DFT results

GeCu2O4 (Fddd), +2% biaxial strain in the (110) plane, other dimensions held
functional: DFT-HSE06
average nearest-neighbor distance: 1.824 Å
shortest bond length from Cu to its first coordination sphere: 1.942 Å
first-shell Cu bond distance (max.): 1.968 Å

monoclinic scandium titanium oxide (Sc4TiO8) (C2/m), +1.5% (010) biaxial strain, out-of-plane dimension fixed
functional: DFT-HSE06
theoretical bandgap: 4.47 eV